Simulation summary

compound & symmetry & system & functional & remark & result \\
\hline
AgCuSO$_4$ & I$\bar{4}$ & - & HSE06 & - & clamped-ion dielectric permittivity ε(∞) 3.11; index of refraction 1.76; linear birefringence 0.035; R (below E$_g$) 0.076; optical polarizability 9.20 Å³ per formula unit \\
Ag$_2$ZnSiTe$_4$ & I$\bar{4}$ & positive charge carriers (holes) & r2SCAN + spin-orbit coupling & The undoped crystal's own electrons and holes change the coefficient by 10 μV/K or more up to 10¹⁸ per cm³ at 900 K, and the second set's often at heavier doping and lower temperature too. Those values hang on the gap, and on giving electrons and holes the same relaxation time. r2SCAN usually makes a gap too narrow. HSE06 gives these bands a gap of 1.38 eV & peak τ-scaled power factor σS²/τ at 300 K 6.1 ×10¹⁰ W/(m K² s); peak τ-scaled power factor σS²/τ at 600 K 21 ×10¹⁰ W/(m K² s); peak τ-scaled power factor σS²/τ at 900 K 36 ×10¹⁰ W/(m K² s) \\
SnTa2O6 & C2/m & electrons & HSE06 + spin-orbit coupling & - & S at carrier concentration 1e+18 cm⁻³ and T = 600 K -689 uV/K; S at carrier concentration 1e+19 cm⁻³ and T = 600 K -491 uV/K; S at carrier concentration 1e+20 cm⁻³ and T = 600 K -296 uV/K; S at carrier concentration 1e+21 cm⁻³ and T = 600 K -125 uV/K \\
NdZnAsO & P4/nmm & absolute temperature 600 K & r²SCAN & - & phonon thermal conductivity 3.0 W/m-K; isotope-pure lattice thermal conductivity (LTC) 3.0 W/m-K; lattice thermal conductivity κ$_L$ for 100 nm grains 2.4 W/m-K; thermal diffusivity of the lattice 1.4 mm²/s; volumetric heat capacity at constant volume 2.18 MJ/(m³ K); specific-heat-weighted anharmonic phonon linewidth in percent of frequency 4.3 \\
TmP$_5$ & P2$_1$/m & n-type carriers & r2SCAN + spin-orbit coupling & The undoped crystal's own electrons and holes change the coefficient by 10 μV/K or more up to 10¹⁹ per cm³ at 600 K and up to 10¹⁹ at 900 K, and the second set's often at heavier doping and lower temperature too. Those values hang on the gap, and on giving electrons and holes the same relaxation time. r2SCAN usually makes a gap too narrow. In the DFT code and without spin-orbit coupling, HSE06 gives these bands a gap of 0.69 eV & largest ratio of power factor to scattering time at 600 K with a thermopower of at least 100 μV/K in magnitude 11 ×10¹⁰ W/(m K² s) \\
YAgSe$_2$ & P2$_1$2$_1$2$_1$ & - & r2SCAN + spin-orbit coupling & - & undoped a-axis Seebeck coefficient at 900 K -411 uV/K; b-axis Seebeck coefficient α$_b$ (undoped, T = 900 K) 478 uV/K; intrinsic Seebeck coefficient along the c axis at 900 K 622 uV/K \\
BaAg$_2$SnS$_4$ & I222 & n-type carriers & r2SCAN + spin-orbit coupling & The undoped crystal's own electrons and holes change the coefficient by 10 μV/K or more up to 10¹⁸ per cm³ at 900 K, and the second set's often at heavier doping and lower temperature too. Those values hang on the gap, and on giving electrons and holes the same relaxation time. r2SCAN usually makes a gap too narrow. HSE06 gives these bands a gap of 1.38 eV & S at carrier concentration 1e+18 cm⁻³ and T = 600 K -443 uV/K; S at carrier concentration 1e+19 cm⁻³ and T = 600 K -250 uV/K; S at carrier concentration 1e+20 cm⁻³ and T = 600 K -91 uV/K \\
PtIn6Ga2O8 & Fm-3m & - & r²SCAN & - & frequency of the strongest Raman-active phonon 254 1/cm; % of total integrated Raman intensity in the dominant peak 79; Raman scattering efficiency of the most intense mode 3900 ×10⁻⁹ per cm per sr; combined scattering efficiency of all Raman-active modes 5000 ×10⁻⁹ per cm per sr; average high-frequency dielectric constant ε$_∞$ 6.63 \\
Li$_2$SiO$_3$ & Cmc2$_1$ & n-type carriers & r2SCAN + spin-orbit coupling & - & peak τ-scaled power factor σS²/τ at 300 K 3.1 ×10¹⁰ W/(m K² s); peak τ-scaled power factor σS²/τ at 600 K 8.6 ×10¹⁰ W/(m K² s); peak τ-scaled power factor σS²/τ at 900 K 16 ×10¹⁰ W/(m K² s) \\
SrLa2Se4 & I-42d & at 600 K & r2SCAN+rVV10 & - & 3rd-order/2nd-order force ratio in percent for thermal displacements with classical statistics 22; four-phonon share of heat-carrying phonon scattering in per cent 12; 100 × κ$_C$/(κ$_P$ + κ$_C$) 26 \\
PrTbYb2S6 & P21/m & at 600 K & r2SCAN+rVV10 & - & wavenumber below which vibrational modes carry 50% of the heat current 43 1/cm; wavenumber below which vibrational modes carry 90% of the heat current 99 1/cm \\
AgGaGeS4 & I-4 & - & r²SCAN & - & effective longitudinal optical phonon frequency 33 meV \\